DFT results

- Cs₃Tl₂MgBr₉ [#164]: r2SCAN+rVV10 ratio of absorption cross-section to particle volume for a small sphere suspended in water at wavelengths of 400 to 700 nm 7.0 μm²/μm³, ratio of absorption cross-section to particle volume for a small sphere suspended in water at wavelengths of 700 to 1350 nm 7.4 μm²/μm³
- niobium monohydride [#66]: DFT (r2SCAN) modulus of rigidity (G) 68.1 GPa, Young's modulus E 182 GPa, Poisson coefficient 0.34, density 7.51 g/cc, bulk modulus (K) 186 GPa, AU 0.29 [measured: NbH (phase not stated): density = 7.6 g/cm³]
- NdNi₅Sn [#194]: DFT (r2SCAN) highest spin magnetic moment μ_spin in any atom-centred sphere with 4f moments left out 0.55 Bohr magnetons
- Sc₂FeC₂ [#62]: DFT (r2SCAN) average Bader volume of Sc 10.5 Å³, average Bader volume of Fe 14.8 Å³, average Bader volume of C 14.4 Å³
- Sr₂AmSbO₆ [#14]: DFT (r2SCAN) average Bader volume of Sr 16.8 Å³, average Bader volume of Am 17.2 Å³, average Bader volume of Sb 9.0 Å³, average Bader volume of O 14.5 Å³
- Nb₂Cr₄Ga₃C₃ [#15]: DFT (r2SCAN) ωp 1.91 eV, root-mean-square Fermi velocity 1.64 ×10⁵ m/s, ρλ 23.8 ×10⁻¹⁶ Ω m², smallest intraband plasma frequency 1.33 eV, maximum plasma energy ħω_p 2.17 eV, resistivity × MFP along the best axis 19.0 ×10⁻¹⁶ Ω m²
- ordered RuGa₀.₅Al₀.₅ [#123]: DFT (r2SCAN) unscreened Drude plasma energy 7.28 eV, minimum unscreened plasma energy over polarizations 7.15 eV, lowest-energy plasmon 2.08 eV, above-plasmon transparency window width 0.00 eV, plasmonic quality factor −ε1/ε2 at 633 nm 0.70, solar energy absorption of an opaque layer 33 %
- Zr₂Ru₃Sb₂ [#160], 121Sb Mössbauer parameters: DFT (r2SCAN) average Mössbauer isomer shift (IS) referenced to InSb 2.86 mm/s
- C₈H₈Ag₂N₆O₁₁Zn [#2]: r2SCAN+rVV10 O 2p PDOS per atom integrated over occupied states 4.8, centroid of the occupied O 2p PDOS (E_VBM = 0) -4.49 eV, N 2p PDOS per atom integrated over occupied states 3.2, centroid of the occupied N 2p PDOS (E_VBM = 0) -4.97 eV, H 1s PDOS per atom integrated over occupied states 0.4, centroid of the occupied H 1s PDOS (E_VBM = 0) -8.40 eV
- Cs2UO2F4 [C2/m]: DFT (r2SCAN) energy above hull (E_hull) 0.0 meV/atom, cohesive energy (E_coh) 5.14 eV atom⁻¹, density 5.51 g/cc, formation energy E_f calculated with spin–orbit coupling (SOC) -3.380 eV atom⁻¹
- Ba2UO4 [Pbam]: r2SCAN+U O 2p PDOS per atom integrated over occupied states 5.0, centroid of the occupied O 2p PDOS (E_VBM = 0) -3.95 eV
- Y8Sn5P [I-4]: DFT (r2SCAN) single-crystal elastic constant C11 129 GPa, single-crystal elastic constant C12 43.9 GPa, single-crystal elastic constant C13 29.7 GPa, single-crystal elastic constant C33 119 GPa, single-crystal elastic constant C44 25.7 GPa, single-crystal elastic constant C66 33.5 GPa
- KMnCr₂O₈ [#2]: r2SCAN+U ΔE to next VB (same spin) 0.75 eV
- ordered Ba₀.₅Sr₀.₅GaSi [#164]: DFT (r2SCAN) Si 3p PDOS per atom integrated over occupied states 3.3, occupied Si 3p band center relative to the Fermi level -3.05 eV
- ordered BaZn₂In₁.₅Ga₀.₅ [#115]: DFT (r2SCAN) width of the hyperbolic region 0.00 eV, mean ε2 over 800–2500 nm (interband only, no Drude term) 24
- BaCoRhAs₂ [#119]: DFT (r2SCAN) V/N 21.0 Å^3/atom
- Gd₃MnAlS₇ [#173]: DFT (r2SCAN) single-crystal elastic constant C11 112 GPa, single-crystal elastic constant C12 34.1 GPa, single-crystal elastic constant C13 45.2 GPa, single-crystal elastic constant C33 94.3 GPa, single-crystal elastic constant C44 41.3 GPa
- manganese metastannate [#167]: r2SCAN+U ⟨q_Bader⟩(Mn) 1.51 e, ⟨q_Bader⟩(Sn) 2.60 e, ⟨q_Bader⟩(O) -1.37 e
- LiInSn₂Cl₆ [#146]: r2SCAN+rVV10 ΔHf -1.29 eV atom⁻¹
- Cs₂VPoSe₂ [#12]: r2SCAN+rVV10 electron effective mass along a direction 17° from the reciprocal axis c* 1.7 m_e, electron m* at 17° relative to the a axis 3.5 m_e, effective electron mass in the b direction 7.0 m_e
- Sc₅Hf₅Ge₆ [#38]: DFT (r2SCAN) N(EF) 0.39 per eV per atom
- Rh5In3 [Cmmm]: DFT (r2SCAN) V/N 15.8 Å^3/atom
- C₆H₁₄N₄S₂ [#2]: r2SCAN+rVV10 shifted to the HSE06 gap index of refraction at 589 nm along a principal axis tilted 57° from a 1.60, n (λ = 589 nm, E at 23° to c) 1.81, index of refraction at 589 nm along a principal axis tilted 33° from a 1.83
- Er3CoSi3 [C2/m]: DFT (r2SCAN) bulk elastic modulus 104 GPa
- CsBiCuBr6 [P1]: r2SCAN+rVV10 ΔHf -0.95 eV atom⁻¹
- Mg₂Pd₅Au [#55]: DFT (r2SCAN) density of states at the Fermi energy including spin-orbit interaction 0.73 per eV per atom
- ordered YIn₁.₅Al₁.₅ [#47]: DFT (r2SCAN) L* 87, a* coordinate in CIELAB color space -3, CIELAB yellow-blue coordinate b* 1, chroma C* 3
- Zr₃RhSe [#63]: DFT (r2SCAN) V/N 20.9 Å^3/atom
- C32H32N2O3 [C2]: r2SCAN+rVV10 C 2p PDOS per atom integrated over occupied states 2.9, centroid of the occupied C 2p PDOS (E_VBM = 0) -4.88 eV, H 1s PDOS per atom integrated over occupied states 0.6, centroid of the occupied H 1s PDOS (E_VBM = 0) -6.15 eV, O 2p PDOS per atom integrated over occupied states 4.8, centroid of the occupied O 2p PDOS (E_VBM = 0) -5.34 eV
- CaCoRuP₂ [#119]: DFT (r2SCAN) Co quadrupolar coupling constant CQ (absolute value) 15.5 MHz, maximum cobalt nuclear quadrupole resonance (NQR) frequency 3.33 MHz, electric field gradient Vzz at Ru 2.15 ×10²¹ V/m², η of the EFG at Ru 0.00, Ru quadrupolar coupling constant CQ (absolute value) 23.9 MHz, maximum ruthenium nuclear quadrupole resonance (NQR) frequency 7.17 MHz
- La₂NiSb₄ [#115]: r2SCAN+rVV10 absorptive part of the interband relative permittivity at 0.5 eV 91, absorptive part of the interband relative permittivity at 0.75 eV 39, absorptive part of the interband relative permittivity at 1 eV 21, absorptive part of the interband relative permittivity at 1.25 eV 17, absorptive part of the interband relative permittivity at 1.5 eV 11, absorptive part of the interband relative permittivity at 2 eV 7.6
- Na₄MgNp₃N₈ [#166]: DFT (r2SCAN) electric field gradient Vzz at Mg 1.12 ×10²¹ V/m², η of the EFG at Mg 0.00, Mg quadrupolar coupling constant CQ (absolute value) 5.38 MHz, maximum magnesium nuclear quadrupole resonance (NQR) frequency 1.61 MHz